{"compound": "the reaction CHCHCHCCHCH* + O* → CHCHCCHCHC* + OH* on Rh(100)", "method": "harmonic transition-state theory on optB88-vdW//rev-vdW-DF2", "remark": "the same calculation in rev-vdW-DF2 missed its lab check on barriers", "common logarithm of the rate constant of the forward reaction in s⁻¹ per site, at 200 °C and unit coverages": 6.2, "common logarithm of the rate constant of the forward reaction in s⁻¹ per site, at 300 °C and unit coverages": 7.3, "common logarithm of the rate constant of the forward reaction in s⁻¹ per site, at 400 °C and unit coverages": 8.0, "log10 of the reverse rate constant in s⁻¹ at 300 °C, per site at unit coverages": 6.2}